Compound; System; Theory; Remark; net Ni loading per cycle at T = 400 °C [atoms/nm²]
thermal ALD of Ni on Ni(111) using NiCl₂ and NH₃; doses: 10 Pa for 2 s then 100 Pa for 10 s, with 5 s purges; a mean-field microkinetic model on rev-vdW-DF2 (worse than guessing on published processes); "this model missed its lab check; growth may be false or begin too cold, as the functionals may put it too far downhill; saturation is unsure, as dense layers rebuild the surface; unlimited, CVD-like growth from an endless supply of gas"; 4.0